First-principles data

CmNiSnH2 (P63/mmc) | GGA-PBEsol | f-electron excitation energy to the unoccupied bands in the Hubbard-I approximation 3.7 eV